First-principles data

Bi₂Sb₂Se₃Te₃ [R3m, rhombohedral] / DFT-LDA / calculated widest gap in the density of states around E_F: 0.237 eV / calculated energy gap between occupied and unoccupied states: 0.237 eV
GeSe₂ [Fdd2, orthorhombic], (010) facet, film 9.7 angstroms in thickness / PBE0@PBE / ionization potential: 6.85 eV
WSe₂, neutral antisite tungsten on the selenium sublattice (W_Se) in a sheet, 36-atom simulation cell / hybrid DFT (HSE06) (remark: doubtful) / calculated widest gap in the density of states around E_F: 0.692 eV / total magnetic moment per cell: 2 Bohr magnetons
ordered Cd₀.₅Zn₀.₅Se [R3m, rhombohedral], (112̄0) facet, film 4.2 angstroms in thickness / revPBE+D3(BJ) / CBM depth below vacuum: 3.40 eV
MoAs2 [C2/m], (100) surface, 7.9 Å film / DFT (r2SCAN) / E_surf: 1.23 J/m²
YOI [P4/nmm, tetragonal], atomically thin sheet, 2-layer / PBE+D3(BJ) / CBM depth below vacuum: 2.76 eV
ordered Hf₀.₅Zr₀.₅O₂ [P2₁/m, monoclinic], neutral interstitial hydrogen atom (Hᵢ), relative to the pure elements, supercell of 24 atoms / DFT (PBEsol) / ΔE_f: 2.63 eV
ordered AlSe₀.₅S₀.₅ [R3m, rhombohedral], atomically thin sheet, 2-layer / HSE06+D3(BJ) (remark: doubtful) / ionization potential: 6.31 eV